r2SCAN+rVV10 gives C13H10N4O4 [P-1] a hull distance of 418 meV atom⁻¹, a cohesive energy of the solid of 5.04 eV atom⁻¹ and a crystallographic density Dx of 1.58 g/cm^3.